[r²SCAN] SiO₂ on biaxially strained Si₀.₇₅Ge₀.₂₅(001) (in-plane lattice constant of Si), Si dangling bond (backed by two Si and one Ge, a model of the Pb1 centre) near the interface, 1.0 Å into the Si0.75Ge0.25 from interface 1, total charge 0, reaction: Si• + NH3 → Si-NH2 + H (remark: one path at one site in one model; the bonds that change differ from those named; the released atom ends up bonded, not free; not checked against measurements): energy change from the isolated neutral dangling bond and gaseous NH₃ to the initial state = -0.02 eV, ΔETS vs. DB⁰ + NH₃(g) = 1.66 eV